Computed values

Calculations on a substrate-free HfO2 film 6 cation layers thick, cut parallel to the (100) plane of the monoclinic P21/c crystal (27 Å² surface cell with 1 O chemisorbed on each side of the slab in a peroxide configuration) with LDA on r2SCAN+rVV10 geometries (remark: not checked against measurements) yield a surface energy (mean of both faces, relative to the crystal and free O2 at 0 K) of 2.08 J/m2, an energy relative to the bulk monoclinic (P21/c) phase and free O2 at 0 K of 588.9 meV per cation, an energy change from the bare film (per O added as a peroxide, taking up O2, negative if favorable) of 0.078 eV and a magnitude of the difference between its faces' vacuum levels of 0.86 eV.